Calculated properties

When holes in SnGe7Te8 (R3m) is calculated with r2SCAN+SOC (remark: The undoped crystal's own electrons and holes change the coefficient by 10 μV/K or more up to 10¹⁸ per cm³ at 600 K and up to 10¹⁹ at 900 K, and the second set's often at heavier doping and lower temperature too. Those values hang on the gap, and on giving electrons and holes the same relaxation time. r2SCAN usually makes a gap too narrow. HSE06 gives these bands a gap of 0.53 eV), the largest ratio of power factor to scattering time at 300 K is 18 ×10¹⁰ W/(m K² s), the largest ratio of power factor to scattering time at 600 K is 47 ×10¹⁰ W/(m K² s) and the largest ratio of power factor to scattering time at 900 K is 70 ×10¹⁰ W/(m K² s). When CB electrons in As (#64) is calculated with HSE06+SOC, the largest ratio of power factor to scattering time at 300 K is 12 ×10¹⁰ W/(m K² s), the largest ratio of power factor to scattering time at 600 K is 36 ×10¹⁰ W/(m K² s) and the largest ratio of power factor to scattering time at 900 K is 65 ×10¹⁰ W/(m K² s). We ran HSE06+SOC on p-type carriers in tin niobium sulfide (SnNb3S6) (#193) and found that its largest ratio of power factor to scattering time at 300 K is 1.3 ×10¹⁰ W/(m K² s), its largest ratio of power factor to scattering time at 600 K is 5.4 ×10¹⁰ W/(m K² s) and its largest ratio of power factor to scattering time at 900 K is 12 ×10¹⁰ W/(m K² s). We ran HSE06+SOC on CB electrons in cadmium zinc oxide (Cd3ZnO4) (#65) and found that its largest ratio of power factor to scattering time at 300 K is 1.8 ×10¹⁰ W/(m K² s), its largest ratio of power factor to scattering time at 600 K is 4.8 ×10¹⁰ W/(m K² s) and its largest ratio of power factor to scattering time at 900 K is 8.7 ×10¹⁰ W/(m K² s). When CB electrons in NH4GaF4 (#140) is calculated with HSE06+SOC, the largest ratio of power factor to scattering time at 300 K is 3.0 ×10¹⁰ W/(m K² s), the largest ratio of power factor to scattering time at 600 K is 8.4 ×10¹⁰ W/(m K² s) and the largest ratio of power factor to scattering time at 900 K is 15 ×10¹⁰ W/(m K² s). We ran HSE06+SOC on electrons in Li4NCl (R-3m) and found that its largest ratio of power factor to scattering time at 300 K is 8.7 ×10¹⁰ W/(m K² s), its largest ratio of power factor to scattering time at 600 K is 26 ×10¹⁰ W/(m K² s) and its largest ratio of power factor to scattering time at 900 K is 51 ×10¹⁰ W/(m K² s). When electrons in In4S3 (Pnnm) is calculated with HSE06+SOC, the largest ratio of power factor to scattering time at 300 K is 6.0 ×10¹⁰ W/(m K² s), the largest ratio of power factor to scattering time at 600 K is 19 ×10¹⁰ W/(m K² s) and the largest ratio of power factor to scattering time at 900 K is 34 ×10¹⁰ W/(m K² s). We ran r2SCAN+SOC on CB electrons in NaBaBO3 (#12) and found that its largest ratio of power factor to scattering time at 300 K is 3.4 ×10¹⁰ W/(m K² s), its largest ratio of power factor to scattering time at 600 K is 9.2 ×10¹⁰ W/(m K² s) and its largest ratio of power factor to scattering time at 900 K is 16 ×10¹⁰ W/(m K² s).